{"compound": "amorphous gallium zinc oxide with an atomic Ga:Zn ratio of 1:5", "system": "Zn atom (bonded to 4 O at 1.92 to 2.08 Å) (the lower in coupling of 2 such), no defects, quench #4", "method": "HSE06 on r2SCAN geometries", "remark": "such values missed their lab check; a learned potential made the glass", "C_Q (e²qQ/h) of ⁶⁷Zn [MHz]": -23.1}